Computed values

crystal, theory, remark, result
transfer of one hydrogen atom from adsorbed CH2NH2 to the Mo/N-terminated β-Mo2N(001) surface to leave adsorbed CH2NH, RPBE//rev-vdW-DF2, the program warned about an electronic state, Ea from the adsorbed reactant 1.20 eV
surface decomposition of CH2NH* to CHNH* + H* on the Al termination of θ-CuAl2(001), r2SCAN+rVV10//rev-vdW-DF2, the same calculation in rev-vdW-DF2 missed its lab check, Ea from the adsorbed reactant 1.53 eV; transition-state energy relative to the gas-phase reactant -1.31 eV
reaction NiCp(NO)* → Ni(Cp)* + NO* on Al/Ni-terminated NiAl(110), rev-vdW-DF2, this method missed its lab check, Ea from the adsorbed reactant 0.60 eV; transition-state energy relative to the gas-phase reactant -1.51 eV
breakdown of CH2NH already adsorbed on rhodium (111) into CH2* and NH*, RPBE//rev-vdW-DF2, -, Ea from the adsorbed reactant 1.38 eV; transition-state energy relative to the gas-phase reactant 0.57 eV